DFT results

- the aqueous reaction HF + GeH2(OH)(SiH3) → GeH2F(OH) + SiH4, undissociated molecules at 1 mol/L in pure water, no explicit solvent: ωB97M-V/C-PCM//B3LYP-D4 (remark: checked against only a few measurements) free-energy change ΔG from reactants to products at 25 °C -63.5 kJ mol⁻¹